Computed values

We ran GGA-PBEsol on HgCd4STe4 (R3m) (+0.8% biaxial strain in the (0001) plane) and found that its energy relative to the unstrained cell is 0.954 meV/atom and its mean in-plane stress, positive in tension is 0.590 GPa.

When IrRuSc₂ (P4/mmm) is calculated with GGA-PBEsol, the density of states within about 0.2 eV of the Fermi level is 0.417 states/eV per atom, the mean Fermi velocity is 6.401 10⁵ m/s, the shear modulus (Hill average) is 75.84 GPa, the Young's modulus (Hill average) is 198.2 GPa, the elastic constant C11 is 284.9 GPa and the elastic constant C12 is 114.9 GPa.

We ran r²SCAN+D3(BJ) on Hf₂N₄VZr (Pmmm) and found that its volume is 11 Å³/atom.

We ran r²SCAN on LaPdPt₂Si₂ (P-3m1) and found that its density of states within about 0.2 eV of the Fermi level is 0.414 states/eV per atom, its Drude plasma energy (mean over directions) is 4.874 eV, its Drude plasma energy (in the basal plane) is 5.873 eV, its Drude plasma energy (along c) is 1.510 eV, its resistivity times mean free path, ρλ (mean over directions) is 16.18 10⁻¹⁶ Ω m² and its resistivity times mean free path, ρλ (in the basal plane) is 11.29 10⁻¹⁶ Ω m².

When Co₃Ge₂Sn₂ (Immm) is calculated with HLE17, the net moment is 0.3 μB/atom.

When TaNb2Au3 (P4/mmm) (on the lattice of TaNb2Rh3) is calculated with vdW-DF-cx, the calculated band gap is 0.0 eV.

When BCV₂ (Amm2) is calculated with PET-MAD-S 1.6 (machine-learned potential), the shear modulus (Hill average) is 226.8 GPa, the Young's modulus (Hill average) is 535.3 GPa, the Poisson's ratio (Hill average) is 0.180, the longitudinal speed of sound in a polycrystal is 9.774 km/s, the transverse speed of sound in a polycrystal is 6.105 km/s and the elastic Debye temperature is 980.9 K.

When As₂SSc₃ (Immm) (external pressure of 15 GPa) is calculated with r²SCAN, the calculated band gap is 0.0 eV.

When BaCdSr₂Te₄ (Cmmm) is calculated with r²SCAN, the lowest optical phonon at the zone centre (negative if imaginary) is 31.60 cm⁻¹, the mean electronic relative permittivity is 6.663 and the long-wavelength refractive index (mean over directions) is 2.581.

When ordered WTiGe₁.₅Si₂.₅ (P4mm) is calculated with r²SCAN+rVV10, the density of states within about 0.4 eV of the Fermi level is 0.318 states/eV per atom.

We ran r²SCAN on GeTiV (I4/mmm) and found that its volume is 15 Å³/atom.

We ran r²SCAN on BaO₉Sn₂Sr₂Ti (P3m1) and found that its energy of formation is -2.8 eV/atom.

When CuInPd₂ (Fm-3m) is calculated with r²SCAN (remark: without LO-TO splitting), the top optical phonon is 186 cm-1.

We ran GW (G0W0@LDA) on B1 OSr (external pressure of 8 GPa) and found that its calculated band gap is 5.3 eV. Experimentally, OSr (Fm-3m) at ambient pressure has a band gap of 6.0 eV.

When V4IrAu (P4/mmm) is calculated with TM (remark: doubtful: the cell isn't fully relaxed), the energy of formation is -0.1 eV/atom.

We ran r²SCAN+D3(BJ) on CdF₆Tl (P-1) and found that its density of states within about 0.2 eV of the Fermi level is 0.563 states/eV per atom.